At the r2SCAN+rVV10 level, tetragonal FrDyTe4 (space group P4/nbm) shows an electron effective mass for density of states calculations of 2.2 m_0, a Nc at 300 K of 8.4e+19 cm⁻³, an energy separation between the two lowest conduction bands of 0.00 eV, a hole effective mass of 0.39 m_0, a valence-band density-of-states effective mass of 0.98 m_0 and a Nv at 300 K of 2.4e+19 cm⁻³. According to DFT-r2SCAN, tetragonal Cu2MgSnSe4 (space group I-42m) has an electron effective mass for density of states calculations of 0.070 m_0, a Nc at 300 K of 4.6e+17 cm⁻³, an energy separation between the two lowest conduction bands of 1.70 eV, a hole effective mass of 0.77 m_0, a valence-band density-of-states effective mass of 1.8 m_0 and a Nv at 300 K of 6e+19 cm⁻³. At the r2SCAN+rVV10 level, BaSnOTe (space group Pnma) shows an electron effective mass for density of states calculations of 0.44 m_0, a Nc at 300 K of 7.3e+18 cm⁻³, an energy separation between the two lowest conduction bands of 0.04 eV, a hole effective mass of 0.56 m_0, a valence-band density-of-states effective mass of 1.5 m_0 and a Nv at 300 K of 4.5e+19 cm⁻³. At the DFT-r2SCAN level, trigonal Na2PtTeO6 (space group P-31c) shows an electron effective mass for density of states calculations of 3.1 m_0, a Nc at 300 K of 1.3e+20 cm⁻³, an energy separation between the two lowest conduction bands of 0.11 eV, a hole effective mass of 13 m_0, a valence-band density-of-states effective mass of 21 m_0 and a Nv at 300 K of 2.5e+21 cm⁻³. At the DFT-r2SCAN level, trigonal TlInGa2F8 (space group P-3m1) shows an electron effective mass for density of states calculations of 1.6 m_0, a Nc at 300 K of 5.3e+19 cm⁻³, an energy separation between the two lowest conduction bands of 1.13 eV, a hole effective mass of 5.1 m_0, a valence-band density-of-states effective mass of 7.4 m_0 and a Nv at 300 K of 5.1e+20 cm⁻³. At the r2SCAN+U+rVV10 level, rhombohedral Na2CaMnCl6 (space group R3) shows an electron effective mass for density of states calculations of 16 m_0, a Nc at 300 K of 1.6e+21 cm⁻³, an energy offset of the next same-spin conduction band of 0.00 eV, an energy of the opposite-spin conduction band minimum above the CBM of 0.13 eV, a hole effective mass of 6.9 m_0 and a valence-band density-of-states effective mass of 7.4 m_0. At the r2SCAN+U level, monoclinic FrGdMo2O8 (space group P2/c) shows an electron effective mass for density of states calculations of 3.8 m_0, a Nc at 300 K of 1.9e+20 cm⁻³, an energy offset of the next same-spin conduction band of 0.09 eV, a hole effective mass of 4.0 m_0, a valence-band density-of-states effective mass of 5.1 m_0 and a Nv at 300 K of 2.9e+20 cm⁻³. According to r2SCAN+rVV10, monoclinic TlHgRuCl6 (space group C2) has an electron effective mass for density of states calculations of 3.7 m_0, a Nc at 300 K of 1.8e+20 cm⁻³, an energy offset of the next same-spin conduction band of 0.02 eV, an energy of the opposite-spin conduction band minimum above the CBM of 1.15 eV, a hole effective mass of 2.0 m_0 and a valence-band density-of-states effective mass of 1.1 m_0. At the DFT-r2SCAN level, rhombohedral Na4CeY3S8 (space group R-3m) shows an electron effective mass for density of states calculations of 0.84 m_0, a Nc at 300 K of 1.9e+19 cm⁻³, an energy offset of the next same-spin conduction band of 0.00 eV, an energy of the opposite-spin conduction band minimum above the CBM of 0.04 eV, a valence-band density-of-states effective mass of 19 m_0 and a Nv at 300 K of 2e+21 cm⁻³. At the r2SCAN+rVV10 level, SnCl4 (space group P21/c) shows an electron effective mass for density of states calculations of 0.84 m_0, a Nc at 300 K of 1.9e+19 cm⁻³, an energy separation between the two lowest conduction bands of 0.40 eV, a hole effective mass of 6.6 m_0, a valence-band density-of-states effective mass of 7.1 m_0 and a Nv at 300 K of 4.8e+20 cm⁻³. At the DFT-r2SCAN level, NaLiPdF5 (space group C2/c) shows an electron effective mass for density of states calculations of 22 m_0, a Nc at 300 K of 2.5e+21 cm⁻³, an energy offset of the next same-spin conduction band of 0.00 eV, a hole effective mass of 2.3 m_0, a valence-band density-of-states effective mass of 8.5 m_0 and a Nv at 300 K of 6.3e+20 cm⁻³. According to r2SCAN+rVV10, ScGaTe3 (space group Pnma) has an electron effective mass for density of states calculations of 1.1 m_0, a Nc at 300 K of 3e+19 cm⁻³, an energy separation between the two lowest conduction bands of 0.00 eV, a hole effective mass of 0.43 m_0, a valence-band density-of-states effective mass of 0.88 m_0 and a Nv at 300 K of 2.1e+19 cm⁻³.